DFT results

crystal, case, theory, remark, "molecular E_ads, negative for exothermic adsorption [eV]"
amorphous SiO2 surface bearing 4.1 OH groups per nm², "bis(cyclopentadienyl)dimethylhafnium adsorbed on a full inhibitor layer of acetic acid (bound by AcOH + OH* → C2H3O2* + H2O; 3.4 per nm²), slab cell with a surface area of 1.45 nm²", ωB97M-V//r2SCAN+rVV10, not checked against measurements; one patch of a glass that a learned potential made; the slab has a lower form, -0.90
"AlN(0001), with NH2 on three in four of the top Al atoms and NH3 on the rest, carrying the product of Ru(tmm)(CO)3 → Ru(tmm)(CO)2* + CO", "H2 adsorbed, slab cell with a surface area of 1.00 nm²", rev-vdW-DF2//r2SCAN+rVV10, not checked against measurements; the polar slab has an unscreened field; the precursor's own reaction is doubtful, -0.09
amorphous Si3N4 with 4.3 NH2 and 4.3 NH per nm², "W(CO)6 adsorbed, 1.16 nm² cell", r2SCAN+rVV10, not checked against measurements; one patch of a glass that a learned potential made; the slab has a lower form, -0.58
clean molybdenum (110) surface, "MoCl5 adsorbed on a full inhibitor layer of methanesulfonic acid (bound by MeSO3H → CH3SO3* + ½ H2; 5.9 per nm²), less one molecule per cell,, slab cell with a surface area of 1.54 nm²", rev-vdW-DF2//r2SCAN+rVV10, "not checked against measurements; the adsorbed precursor is ionized, so this holds only at about one per cell; the reference layer relaxed to a lower form", -2.42
clean tungsten (110) surface, "(cyclopentadienyl)tris(dimethylamido)hafnium adsorbed on a full inhibitor layer of 1-hexyne (bound by BuCCH → C6H9* + ½ H2; 5.4 per nm²), slab cell with a surface area of 1.48 nm²", optB88-vdW//r2SCAN+rVV10, not checked against measurements, -0.84
clean copper (111) surface, "N,N-dimethylaniline adsorbed, slab cell with a surface area of 0.88 nm²", rev-vdW-DF2//r2SCAN+rVV10, this method missed its lab check on desorption, -0.96
wurtzite CoO(0001) with 5.7 bridging OH per nm² (a model of cobalt's native oxide), "bis(ethylcyclopentadienyl)ruthenium adsorbed on a full inhibitor layer of butanethiol (bound by BuSH + OH* → C4H9S* + H2O; 5.7 per nm²), 1.40 nm² cell", r2SCAN+rVV10, not checked against measurements, -0.52
amorphous Al2O3 with 7.2 OH per nm², "butyltrihydroxysilane adsorbed, 1.11 nm² cell", r2SCAN+rVV10, not checked against measurements; one patch of a glass that a learned potential made; the slab has a lower form, -2.05